{"compound": "wurtzite GaN", "space_group": "P63mc, No. 186", "system": "Li–H defect pair (Li_Ga–H_i), charge 0, spin 1/2, about Cs symmetry, nucleus: Ga with 4 N at 1.94 to 1.95 Å, 3.53 Å from the atom with the most spin", "method": "r2SCAN on HSE06 geometries", "nuclear quadrupole coupling constant (NQCC) of gallium-69 [MHz]": -1.37, "integrated spin magnetization in the atom's Voronoi volume [electrons]": -0.002}